DFT results

At the r²SCAN level, zinc disulfate in P-1, #2 shows an electron effective mass at 18° from the normal to the ac plane of 0.54 mₑ, a m<sub>e</sub>* at 20° from a of 0.57 mₑ and an electron effective mass at 15° from the normal to the ab plane of 0.59 mₑ. According to r²SCAN+U, La2MgCrO6 in C2/m has a net magnetic moment μ of 0.00 Bohr magnetons per atom. At the r²SCAN level, GaIrRhLa<sub>2</sub> in P4/nmm, #129 shows an absorptive part of the interband relative permittivity at 3 eV of 14 and an absorptive part of the interband relative permittivity at 5 eV of 6.9. According to r²SCAN+U, NpNa<sub>2</sub>F<sub>8</sub> in I4/mmm, #139 has an atomic volume of 14.3 Å^3/atom. According to r²SCAN, Zn<sub>2</sub>AuMn in I4/mmm, #139 has a calculated band-gap energy (incl. SOC) of 0.00 eV. At the HSE level, C<sub>6</sub>H<sub>2</sub>N<sub>10</sub>O<sub>10</sub> in P2<sub>1</sub>/c, #14 shows a calculated E<sub>gap</sub> of 3.80 eV. According to r²SCAN, Zr10GeSb6 in P-31m has an abs(C<sub>Q</sub>) for Sb of 110 MHz and a highest Sb NQR frequency of 30.0 MHz. According to r²SCAN+rVV10, SnIn<sub>2</sub>SbTe<sub>4</sub> in P2/m, #10 has a spectral position of the reflectivity minimum of 700 nm and a dip reflectivity R<sub>dip</sub> of 63 %. According to r²SCAN+U, Co<sub>3</sub>Zn<sub>2</sub>O<sub>8</sub> in P6<sub>3</sub>mc, #186 has an EFG V<sub>zz</sub> (Co) of -12.5 ×10²¹ V/m², a Co quadrupolar asymmetry parameter η<sub>Q</sub> of 0.03, an abs(C<sub>Q</sub>) for Co of 127 MHz and a highest Co NQR frequency of 27.2 MHz. According to r²SCAN+rVV10 shifted to the HSE06 gap, NdTlS<sub>2</sub> in R-3m, #166 has a refractive index perpendicular to the c axis at 589 nm of 2.73 and a n<sub>c</sub>(589 nm) of 2.77. At the r²SCAN+rVV10 shifted to the HSE06 gap level, C<sub>13</sub>H<sub>11</sub>NOS in P2<sub>1</sub>, #4 shows a direct absorption edge (α = 1 μm⁻¹) of 4.48 eV, a calculated absorption onset relative to the band gap of 0.05 eV, a direct absorption edge (α = 10 μm⁻¹) of 4.71 eV, an absorption coefficient at 589 nm from direct transitions of 0.00 per μm and an ideal PCE at 0.5 μm absorber thickness (direct transitions only) of 0.0 %. At the r²SCAN level, Zn<sub>2</sub>Ba<sub>2</sub>CsF<sub>9</sub> in R3m, #160 shows an atomic volume of 15.2 Å^3/atom.